DFT results

Formula	Space group	System	observed	Functional	ΔHf [eV/atom]
triclinic Bi7 O28 Si8 Ti1	No. 1	-	-	r²SCAN	-2.34
rhombohedral Hf1 N4 Zr3	No. 166	-	-	GGA-PBEsol	-1.92
monoclinic S2 Se1 Zn3	No. 9	-	-	HSE06	-0.93
cubic Mn1 O8 Sr6	No. 225	-	-	r²SCAN	-2.78
orthorhombic In2 Ru1	No. 70	-	-	r²SCAN	-0.03
spinel magnesium thioaluminate	-	-	-	r²SCAN	-1.38
ZrAu	P4/mmm	-	-	r²SCAN	-0.52
tetragonal Cd2 Mg28 O32 Pb1 Zn1	No. 139	-	-	r2SCANh	-2.69
rhombohedral Bi2 S2 Se1	No. 166	-	-	rev-vdW-DF2	-0.38
orthorhombic strontium thiogallate (SrGa2S4)	No. 66	-	-	r2SCAN+rVV10	-1.37
cubic Co2 Ge1 Li1	No. 225	-	-	r²SCAN	-0.07
cubic Au3 Nd3 Sb4	No. 220	-	-	HSE06+D3	-1.07
trigonal Cu1 Hf36 P17 Sn18	No. 164	-	-	GGA-PBEsol	-0.85
tetragonal Ba3 O7 Zr2	No. 139	non-spin-polarized	-	r2SCAN+rVV10	-3.54
monoclinic As4 Ca3 Si2	No. 14	-	-	HSE06	-0.92
tetragonal Ge2 Pd2 Tb1	No. 139	-	-	r²SCAN	-0.85
tetragonal Ag1 Cu1 Sn1 Te4 Zn1	No. 82	-	-	r²SCAN	-0.27
monoclinic yttrium oxyorthogermanate (Y2GeO5)	No. 15	-	-	r²SCAN	-3.18
tetragonal Nb2 Te1	No. 129	-	-	r²SCAN	-0.34
LiHoW2O8	P2/c	-	-	r²SCAN	-2.76
Hf2AlN MAX phase	No. 194	-	-	r2SCANh	-1.19
GdB2O4(OH)	P21/c	-	-	r²SCAN	-2.73
orthorhombic cobalt monophosphide (CoP)	No. 62	-	formation enthalpy -35 kcal/mol (298 K)	r2SCAN+rVV10	-0.53
monoclinic B1 Ga7 Gd24 O48	No. 8	-	-	r²SCAN	-3.36
MgHgSe2	I-42d	-	-	r²SCAN	-0.85
orthorhombic Cu5 K2 Te5	No. 63	-	-	r2SCAN+rVV10	-0.42
Cs3La3HgCd2Se9	Cmcm	-	-	r2SCAN+rVV10	-1.61
hexagonal N7 Si4 Sr1 Y1	No. 186	-	-	HSE06	-1.35
trigonal O2 Sn3 Sr9	No. 164	-	-	r²SCAN	-1.32
orthorhombic Au1 K1 Se1	No. 63	non-spin-polarized	-	r2SCAN+rVV10	-0.80
cubic Cu1 In31 P32	No. 215	-	-	r2SCAN+rVV10	-0.32
triclinic Ga2 O6 Sr3	No. 1	-	-	r2SCAN0	-2.65